- HfTi2C [Cmmm], (100) surface, 11.4 Å film: BLYP work function 3.13 eV
- TaTcIrAl [F-43m], (110) face, 13.1 Å film: TASK work function 4.37 eV
- TiV2C2 [Immm], (010) surface, 6.0 Å film: HSE06 work function 3.83 eV
- NiBi4 [P4/nbm], (100) surface, 6.5 Å film: LDA work function 4.20 eV
- Ti2AlN [P63/mmc], (10-10) face, 12.8 Å film: MS-PBEl work function 3.71 eV
- WMo2Cr [P4mm], (110) face, 8.7 Å film: HSE06 work function 4.74 eV
- CaAg2Zn2 [I4/mmm], (100) face, 8.2 Å film: vdW-DF3-opt1 work function 3.99 eV
- Sr5Mg [P-62m], (10-10) face, 6.1 Å film: BLYP work function 0.71 eV